DFT results

monoclinic I4ScY (P2/m) / r2SCAN+rVV10 / enthalpy of formation: -1.4 eV/atom
tetragonal Ge2Rh2U (I4/mmm) / r2SCAN meta-GGA / enthalpy of formation: -0.7 eV/atom
monoclinic Ba2KO6Pu (P21/c) / r2SCAN+U / enthalpy of formation: -2.8 eV/atom
monoclinic CdCl4CsNa (P21/m) / r2SCAN+rVV10 / enthalpy of formation: -1.9 eV/atom
LaAuAl6 (P4/mmm) / r2SCAN meta-GGA / enthalpy of formation: -0.4 eV/atom
orthorhombic AgCl4CsCu2 (I222) / r2SCAN+rVV10 / enthalpy of formation: -1.0 eV/atom
monoclinic Hf2Mn3Si (C2/m) / r2SCAN meta-GGA / enthalpy of formation: -0.4 eV/atom
monoclinic N6Pu3UY2 (C2/m) / r2SCAN meta-GGA / enthalpy of formation: -1.7 eV/atom
monoclinic AgAuSe4 (P21/m) / r2SCAN+rVV10 / enthalpy of formation: -0.1 eV/atom
orthorhombic Cl2O5Sr3W (Cmcm) / r2SCAN meta-GGA / enthalpy of formation: -3.0 eV/atom
tetragonal Br2CdClTl (P4/mmm) / r2SCAN+rVV10 / enthalpy of formation: -1.1 eV/atom
trigonal AlCHf3N (P-3m1) / r2SCAN meta-GGA / enthalpy of formation: -1.1 eV/atom
orthorhombic HO5PU (Cmce) / r2SCAN+U / enthalpy of formation: -2.8 eV/atom
RbNa2TiF6 (Pnnm) / r2SCAN+U / enthalpy of formation: -3.3 eV/atom
Rb3HSe2O8 (C2/m) / r2SCAN meta-GGA / enthalpy of formation: -1.4 eV/atom
Zr3PtP (Cmcm) / r2SCAN meta-GGA / enthalpy of formation: -1.1 eV/atom
hexagonal Co2SnZr (P63/mmc) / r2SCAN meta-GGA / enthalpy of formation: -0.3 eV/atom
monoclinic CuPdSe4 (P2/c) / r2SCAN meta-GGA / enthalpy of formation: -0.2 eV/atom
orthorhombic GeSn3Sr2 (Imm2) / r2SCAN meta-GGA / enthalpy of formation: -0.5 eV/atom
trigonal BaCl6ScTl (P-31c) / r2SCAN+rVV10 / enthalpy of formation: -2.3 eV/atom
orthorhombic CuGa5Ni6 (Cmmm) / r2SCAN meta-GGA / enthalpy of formation: -0.3 eV/atom
tetragonal La-123 (P4mm) / r2SCAN meta-GGA / enthalpy of formation: -2.0 eV/atom
Cu4Au5Zn4 (I4/m) / r2SCAN meta-GGA / enthalpy of formation: -0.1 eV/atom
tetragonal Br5GaRb4 (I4) / r2SCAN+rVV10 / enthalpy of formation: -1.7 eV/atom